Task: estimate the DFT-r2SCAN result for BaFe2As2 (space group I4/mmm).
Answer: energy of formation -0.7 eV per atom

Q: What does DFT-r2SCAN give for ScRh2Sb (space group I4/mmm)?
A: The energy of formation is -0.9 eV per atom.